crystal	symmetry	system	theory	remark	formation energy [eV]
KPb2	Fd-3m	neutral Vac_Pb, 24-atom supercell, K-rich conditions	PET-OMat-S (machine-learned potential)	-	0.2
ordered Sn0.1Si0.9	Cm	neutral Sn_Si (site 9 of 9), 30-atom supercell, Si-rich conditions	r2SCAN+rVV10	-	-0.3
ordered Hf0.5Zr0.5N	P4/mmm	neutral Vac_N (next to 4 Hf and 2 Zr), (001) biaxial strain ε = -0.8%, 32-atom cell, relative to the pure elements	DFT-PBE	doubtful: it includes the strain energy of another functional's geometry	3.4
ordered Si1.5Ge1.5N4	R3	neutral Vac_N (next to 2 Ge and 1 Si), 28-atom host supercell, chemical potentials taken from the elemental phases	PET-OMat-S (machine-learned potential)	-	2.8
MgCd2ZnO4	R3m	neutral Mg-on-Cd antisite (site 2 of 2), 32-atom cell, from the pure elements	MACE-MPA-0+D3(BJ) (machine-learned potential)	-	-3.4
HfZnO3	R32	neutral F_i, 40-atom host supercell, chemical potentials taken from the elemental phases	DFT (LDA)	doubtful: it includes the strain energy of another functional's geometry	-0.8
RuNiSi4	P4/mmm	neutral Vac_Ni, 24-atom host supercell, chemical potentials taken from the elemental phases	DFT-PBE	-	2.4
ordered Ge0.8Si0.2	C2/m	neutral Si_Ge (site 4 of 4), 30-atom supercell, Si-rich conditions	MACE-MPA-0 (machine-learned potential)	-	0.0
Cd6SSe2Te3	P3m1	neutral Se_Te (site 3 of 3), 36-atom host supercell, chemical potentials taken from the elemental phases	PET-OMat-S (machine-learned potential)	-	-0.4
Ga4Al4P7As	P3m1	neutral Al vacancy (site 2 of 4), 48-atom cell, from the pure elements	DFT-PBEsol	doubtful	4.9
pyrite-type PtSb2	Pa-3	neutral Sb_i, 48-atom supercell, Sb-rich conditions	r2SCAN+D3(BJ)	doubtful: it includes the strain energy of another functional's geometry	4.2
Mo4SSe7	Pm	neutral Mo interstitial, 24-atom cell, from the pure elements	DFT-PBEsol	doubtful: it includes the strain energy of another functional's geometry	3.0
CuZnS2	P-4m2	neutral S vacancy, 32-atom cell, from the pure elements	DFT (r2SCAN)	-	1.3
rock-salt PbS	-	neutral Vac_Pb, 32-atom supercell, S-rich conditions	DFT (LDA)	doubtful: it includes the strain energy of another functional's geometry	1.7
ordered Cd0.5Zn0.5S	P3m1	neutral Vac_S (next to 1 Cd and 3 Zn), 36-atom host supercell, chemical potentials taken from the elemental phases	DFT-PBE	-	3.0
Ga4N3P	P3m1	neutral Vac_N (site 2 of 3), 32-atom host supercell, chemical potentials taken from the elemental phases	PET-OMat-S (machine-learned potential)	-	3.0
HfTa3C4	R-3m	neutral Hf-on-Ta antisite (site 1 of 2), 32-atom cell, from the pure elements	optB88-vdW	doubtful: it includes the strain energy of another functional's geometry	-0.8
Al3PAs2	C222	neutral Vac_As (site 2 of 3), 24-atom host supercell, chemical potentials taken from the elemental phases	DFT-PBE	-	3.9
CuTaO3	Cmcm	neutral Vac_O (2-fold site), 30-atom host supercell, chemical potentials taken from the elemental phases	DFT-PBE	-	5.3
ordered Al0.25In0.25Ga0.5P0.75As0.25	Pm	neutral Vac_Ga (next to 4 P), 32-atom host supercell, chemical potentials taken from the elemental phases	SevenNet-0+D3(BJ) (machine-learned potential)	-	2.8
greenockite (CdS)	-	neutral Cd_i, 36-atom supercell, S-rich conditions	PET-OMat-S (machine-learned potential)	-	3.4
ordered ZnGe0.5Si0.5N2	Pc	neutral Si_Ge, 32-atom host supercell, chemical potentials taken from the elemental phases	DFT-PBE	-	-2.3
WReO6	P4/mmm	neutral W vacancy, 32-atom cell, from the pure elements	PET-OMAD-S (machine-learned potential)	-	14.9
ordered Ba0.75Sr0.25	Fm-3m	neutral Vac_Ba (next to 8 Ba), 32-atom supercell, Ba-rich conditions	DFT-PBEsol	-	0.9